Computed values

formula; case; theory; remark; total energy minus the energies of bulk rutile (P42/mnm) and isolated H₂O at 0 K [meV per cation]; ΔE_bulk of the parent crystal vs. rutile (P42/mnm) [meV per cation]
isolated TiO₂(101) slab of 4 cation layers cleaved from bulk anatase (I41/amd); 2×1 in-plane cell, uptake of 5 H₂O per face per 39 Å²; LDA on r2SCAN+rVV10 geometries; "not checked against measurements; these methods wrongly put other TiO2 phases below rutile"; -521.3; -35.8